Formula; Symmetry; System; Theory; Remark; Result
the 180° domain wall on (010) in polar orthorhombic (Pca21) HfO2; -; with the tetragonal pattern reversed and the polar layers in register, which is locally Pbca, at +2% biaxial strain across the polar axis; HSE06 on r2SCAN+rVV10 geometries; not checked against measurements; domain-wall energy 34 mJ/m²
amorphous Ga-Zn oxide (Ga:Zn = 1:2); -; Ga atom (bonded to 4 O at 1.82 to 1.89 Å), defect-free, quenched sample 6; LAK on r2SCAN geometries; "such values missed their lab check; a learned potential made the glass"; nuclear quadrupole coupling constant C_Q of ⁷¹Ga -11.1 MHz
zincite (ZnO); -; N_O-Ag_Zn pair, charge +2, spin 1, about Cs symmetry, nucleus: O with 4 Zn at 1.90 to 2.01 Å, 2.86 Å from the atom with the most spin, mean of 2 alike; r2SCAN on HSE06 geometries; in a test radical the isotropic part was over 25% off the all-electron value; "¹⁷O Fermi contact term -4.62 MHz; ¹⁷O anisotropic hfi parameter (A∥ − a)/2 -1.80 MHz"
otherwise H-covered Ge(001)-2×1; -; "reaction SiH2Cl2(g) → SiH2Cl* + Cl* (dissociative adsorption; SiH2Cl goes to the Ge atom and Cl to the Ga atom) at the two atoms of one dimer (bare Ge and bare Ga), 2.56 nm² cell"; r2SCAN+rVV10; -; "R(Si-Ge) in the transition-state geometry, new bond 2.76 Å; R(Cl-Ga) in the transition-state geometry, new bond 2.48 Å; d(Si–Cl) at the TS (bond cleaved) 2.23 Å; lower bound on the TS imaginary frequency 101 cm⁻¹"
Mn_4/β-Si3N4(10-10) with surface NH2 and NH densities of 4.5 and 4.5 nm⁻², respectively; -; most stable isomer lying flat on the surface; r2SCAN+rVV10; the flat form isn't level; "shortest Mn-Mn distance in the cluster 2.55 Å; nearest-neighbor distance to a surface N atom 2.23 Å; total Bader charge of the cluster 0.21 e; Hirshfeld-partitioned net spin moment on the supported cluster 7.9 μ_B; E_adh (vs. isolated cluster at its as-adsorbed geometry, positive if bound) 2.68 eV"
amorphous In-Ga oxide (In:Ga = 1:5); -; "O atom (bonded to 1 In and 2 Ga; to 2 In and 2 Ga without the defect; 3.73 Å from the defect) at an O vacancy holding one H (charge -1; as H on metal; the missing O was bonded to 1 In and 2 Ga; nearest metals In at 1.9 Å, Ga at 2.0 Å, Ga at 2.8 Å, Ga at 3.5 Å and Ga at 3.6 Å)"; HSE06 on r2SCAN geometries; "such values missed their lab check; a learned potential made the glass; it may ionize in a larger cell; metals trap two of the electrons, and in HSE06 such forms are almost never as stable as charge +1; the sign means little, as η is near 1"; ¹⁷O NMR quadrupolar coupling parameter C_Q 3.99 MHz
otherwise H-covered Si(001)-2×1; -; band of the twist of SiH2 bonded to Cl and Sn (one mode per cell) at the reacting site after the step SiH2Cl2(g) → SiH2Cl* + Cl* (at the two atoms of one dimer (bare Si and bare Sn)), 2.4 nm² cell; r2SCAN+rVV10; "not checked against measurements; the product may have lower forms"; IR band intensity per simulation cell (electric field along the surface normal) 0.7 km/mol
O-vacancy defect near the interface between HfO2 and GaN(0001); -; 3.7 Å into amorphous HfO2 from interface 1 (Ga face, (0001), of GaN), site bonded to 3 Hf; hybrid DFT (HSE06); one site in one model; "net magnetic moment (spin only) in charge state +1 1 μ_B; shortest Hf···Hf separation across the vacancy, charge state +1 3.61 Å; largest Hirshfeld atomic magnetic moment, on Hf, in charge state +1 0.33 μ_B"
amorphous In-Zn oxide (In:Zn = 1:2); -; O atom (bonded to 2 In and 1 Zn at 1.97 to 2.07 Å), defect-free, quenched sample 3; LAK on r2SCAN geometries; "such values missed their lab check; a learned potential made the glass"; ¹⁷O NMR quadrupolar coupling parameter C_Q 1.60 MHz
t-Hf0.5Zr0.5O2:Ba (P42/nmc) with 6.25% Ba on the cation sublattice and 3.12% charge-compensating V_O on the O sublattice; -; epitaxially strained to the (001) plane of the polar phase at +2% biaxial strain, in its own lowest-energy orientation, single Hf15Zr15Ba2O62 SQS; DFT (r2SCAN); "the same calculation in r2SCAN+rVV10 missed its lab check; the tetragonal cell is distorted, and is tetragonal only on average"; relative energy (polar Pca2_1 film = 0) 2.9 meV per formula unit
loss of one H atom from adsorbed CH3CH(CH3)OH to the Ru(0001) surface, leaving CH3CH(CH2)OH* and H*, at a CH3 precoverage of 5.9 per nm²; -; periodic surface cell of 1.02 square nanometres; harmonic transition-state theory on optB88-vdW//rev-vdW-DF2; "the same calculation in rev-vdW-DF2 missed its lab check on clean surfaces' barriers; may be too fast, as any rise to the separated fragments isn't counted"; "log10 of the forward rate constant in s⁻¹ at 200 °C 3.6; log10 of the forward rate constant in s⁻¹ at 300 °C 5.0; log10 of the forward rate constant in s⁻¹ at 400 °C 6.1"
4H-SiC(000-1) with bilayer-height steps and H termination away from the reaction site; -; "reaction SiH2Cl* + H* → SiH2* + HCl(g) (elimination from an adsorbed fragment; the group's Cl leaves with the other site's H, and its Si atom bonds to that site) at an atom of a step's edge and a top atom bonded to it (Si-SiH2Cl and C-H), 2.62 nm² simulation cell"; r2SCAN+rVV10; not checked against measurements; "activation energy 2.85 eV; reverse activation energy from the adsorbed products 0.15 eV; overall activation energy, largest rise from any state to a later one, with desorption included 3.01 eV"
heavily bromine-doped ZnTe (F-43m, 1.1×10²¹ dopant atoms/cm³ on 6.25% of the tellurium sites); -; non-SOC calculation, ordered array of charge-neutral dopants, undoped r2SCAN+rVV10 cell parameters; DFT (r2SCAN); "the same calculation in HSE06 missed its lab check; the band is ill-defined at some k-points; the mass is rough, as the band is strongly mixed; the sampled k-points may miss some valleys"; "optical m* for n-type carriers 0.315 m_e; ħω_p 2.20 eV"
ordered Ga0.75Al0.25P; P-43m; Co_i defect, atomically ordered alloy; hybrid DFT (HSE06); "a lower state may be missing; this method missed its lab check on levels"; "ZPL for capture of a valence-band hole (initial charge state 0) 1.93 eV; Franck-Condon shift d_FC for capture of a hole by a center of charge 0 0.36 eV; luminescence band maximum for radiative capture of a hole by the defect with charge 0 1.57 eV; emission FWHM at 300 K for hole capture in charge state 0 0.33 eV"
Ge (Fd-3m) with Zn on 3.12% of the Ge sites (1.4×10²¹ cm⁻³); -; periodic array of neutral dopants, at the undoped r2SCAN lattice, no spin-orbit coupling, conduction band edge taken at L; HSE06 on r2SCAN geometries; "not checked against measurements; the band edge that is followed isn't the host's outermost in this method"; calculated band gap of the pristine host 0.733 eV
amorphous SnO2; -; one Ar atom, at one cell's lowest site, centred 2.71 Å from the nearest atom of the undisturbed glass, closest contact Ar to O 2.81 Å, at rest; r2SCAN+rVV10; a learned potential made the glass; "harmonic wavenumber ν̃ of the highest-frequency guest mode in a rigid glass matrix 190 cm⁻¹; 2nd highest harmonic vibrational wavenumber of the guest in the rigid glass 110 cm⁻¹; 3rd highest harmonic vibrational wavenumber of the guest in the rigid glass 60 cm⁻¹"